Computed values

Zn2(SO4)S (C2/m) by r2SCAN meta-GGA -> net magnetic moment 0.00 μB/atom
Sr5Hg7Ti12O36 (Immm) by HSE06 hybrid DFT -> calculated band gap 3.13 eV
Ag3IBr2Cl2 (C2/m) by r²SCAN+D4 -> formation energy -0.44 eV/atom
LiPdCuBe (P4/nmm) by r2SCAN meta-GGA -> phonon-limited resistivity at 300 K along the best direction in r2SCAN 6.65 μΩ cm, ratio of the highest to the lowest resistivity by direction in r2SCAN 1.24, phonon-limited resistivity at 77 K by Ziman's formula in r2SCAN 0.95 μΩ cm, rise of the phonon-limited resistivity with temperature at 300 K in r2SCAN 0.399 % per K, Drude lifetime of the electrons at 300 K in r2SCAN 14.8 fs, plasma energy in r2SCAN 6.82 eV
Li2NbOF5 (Cm) by r2SCAN meta-GGA -> density 3.75 g/cm³, energy above competing phases 7 meV/atom, cohesive energy 5.11 eV/atom; vs measured: Li2NbOF5 (Li2ZrF6 type, P-31m): density 3.8 g/cm³ (powder)
HgNiF6 (R-3m) by r2SCAN meta-GGA -> density 6.72 g/cm³, energy above competing phases 43 meV/atom, cohesive energy 2.95 eV/atom
Rb2KPtGe4 (Pmmn) by r²SCAN+rVV10 -> volume 30.7 Å³/atom
cadmium oxyorthosilicate (R3m) by r2SCAN meta-GGA -> mean electron effective mass 0.39 m_e
Lu2Br2Cl (C2/m) by HSE06+D3 -> calculated least direct gap 1.62 eV, density 7.09 g/cm³, energy above competing phases -9 meV/atom
LaIrBeH2 (P63/mmc) by r2SCAN meta-GGA -> volume 13.2 Å³/atom
Na2AuSb (R3m) by HSE06 with spin-orbit coupling -> band gap by HSE06 with spin-orbit coupling 0.22 eV
Li2Pt3Al6 (P-3m1) by r²SCAN, for the best-conducting or the mean polarisation -> energy of the lowest plasmon for the best-conducting or the mean polarisation 2.58 eV
Zn3Se2Br2 (Pmc21) by HSE06+D3 -> calculated band gap 3.04 eV
ThOs3Si2 (P6/mmm) by r2SCAN meta-GGA -> volume 16.6 Å³/atom
RbMgAs (P4/nmm) by r2SCAN meta-GGA -> formation energy -0.83 eV/atom
Nb3AsI6 (P-6) by r²SCAN+rVV10 -> density 5.40 g/cm³, energy above competing phases 14 meV/atom, cohesive energy 3.87 eV/atom
RbSeO2F (P212121) by r2SCAN meta-GGA -> density 3.78 g/cm³, energy above competing phases 11 meV/atom, cohesive energy 3.61 eV/atom
Mg2Ni3Si (R-3m) by PBEsol, quasi-harmonic to first order -> mean linear thermal expansion at 300 K by PBEsol 11.8 10⁻⁶/K, mean linear thermal expansion from 300 to 1000 K by PBEsol 12.9 10⁻⁶/K, mean Grüneisen parameter at 300 K by PBEsol 1.65, thermal pressure coefficient at 300 K by PBEsol 4.79 MPa/K
thallium(I) hexafluorosilicate (Fm-3m), gap: HSE06, wavelength: 589, thickness: 500 by r²SCAN with independent particles and HSE06's gap, at 589 nm -> refractive index at 589 nm, if that lies below the direct gap 1.66, birefringence at 589 nm, if that lies below the direct gap 0.000
MgCuGa (Imma) by r2SCAN meta-GGA -> volume 15.4 Å³/atom
ReSi7 (P-43m) by r2SCAN meta-GGA -> largest atomic moment 0.56 μB, magnetisation 0.07 T, size of the spin polarisation at Fermi level 84 %, lead of parallel spins over the best other order 12 meV per magnetic atom
rock-salt SnS (Fm-3m) by HSE06 hybrid DFT -> net magnetic moment 0.00 μB/atom
3R-zirconium(II) chloride, temperature: 600, carriers: holes, doping: 20 by r2SCAN meta-GGA -> mobility of holes at 600 K by AMSET along the second-best axis 156 cm²/(V s), rate at which polar phonons scatter holes in the pure crystal at 600 K 19.2 per ps, mobility with 10²⁰ holes per cm³ at 600 K by AMSET 36 cm²/(V s), conductivity with 10²⁰ holes per cm³ at 600 K by AMSET 582 S/cm, peak figure of merit with holes at 600 K for an assumed lattice 1.94, holes' deformation potential 0.7 eV
LiWO2N (Cc) by r²SCAN, of the electrons alone, at long wavelengths -> birefringence 0.261, refractive index 2.531
Co2NiBe2B (Cmcm) by r2SCAN meta-GGA -> formation energy -0.29 eV/atom
ThAu3 (P63/mmc) by r2SCAN meta-GGA -> density 15.61 g/cm³, energy above competing phases 19 meV/atom, cohesive energy 4.73 eV/atom, states at Fermi level 0.55 per eV per atom
potassium azide (Pnnm) by r²SCAN+rVV10 -> density 1.77 g/cm³, cohesive energy 4.03 eV/atom; vs measured: KN3 (I4/mcm): density 2.045 g/cm³
KLi2As (Fm-3m) by DFT (PBE) -> volume 20.1 Å³/atom
antifluorite potassium hexachloropalladate by HSE06 hybrid DFT -> calculated least direct gap 2.27 eV
NaLi2Al3F12 (C2/c) by r²SCAN+rVV10 -> density 2.36 g/cm³, energy above competing phases 52 meV/atom, cohesive energy 5.08 eV/atom
KLi3Ta4O12 (Im-3) by r²SCAN+rVV10 -> formation energy -2.95 eV/atom
CuAuCl2 (C2/c) by r2SCAN meta-GGA -> hole mass in the heaviest direction 5.04 mₑ, holes' distance to the next band at their edge 0.39 eV, electrons' least distance to the next band, among the states near their edge 0.30 eV, holes' least distance to the next band, among the states near their edge 0.30 eV, greatest mass of either carrier in any direction in r2SCAN 5.04 mₑ, greater of the two carriers' density-of-states masses in r2SCAN 2.01 mₑ